Zn₂HgCd₃Se₆ (space group P1, No. 1) by CAM-B3LYP (remark: doubtful: it includes the strain energy of another functional's geometry) => energy of mixing from Cd2ZnSe3 and Hg2ZnSe3 in the Imm2 structure 0.195 meV/atom
VMgKO₄ (space group Cmcm, No. 63) by MS1 => hole mass (harmonic mean over directions) 2.194 m_e
InBaGe (space group Pnma, No. 62) by DFT-PBEsol => volume 28.8 Å³/atom
Cd₄Hg₂SeTe₅ (space group P3m1, No. 156) by PET-OMat-S (machine-learned potential) => elastic constant C44 11.87 GPa, Poisson's ratio (Hill average) 0.326, longitudinal speed of sound in a polycrystal 2.940 km/s, transverse speed of sound in a polycrystal 1.494 km/s, elastic Debye temperature 151.7 K